Computed values

| crystal | case | method | remark | result |
|---|---|---|---|---|
| Hf + Pb system (two neutral atoms in free space) | lowest electronic state found, head-on collision, by centre-of-mass energy | scalar-relativistic LDA | not checked against measurements; lacks spin-orbit coupling, which matters here | classical turning point at 1 eV 2.032 Å; classical turning point at 3 eV 1.952 Å; classical turning point at 10 eV 1.784 Å; classical turning point at 30 eV 1.561 Å; classical turning point at 100 eV 1.278 Å |
| an isolated pair of neutral Sn and La atoms | lowest electronic state found, head-on collision, by centre-of-mass energy | scalar-relativistic MP2 | not checked against measurements; less sure, as one determinant describes the pair poorly | classical turning point at 1 eV 2.194 Å; classical turning point at 3 eV 2.086 Å; classical turning point at 10 eV 1.875 Å; classical turning point at 30 eV 1.615 Å |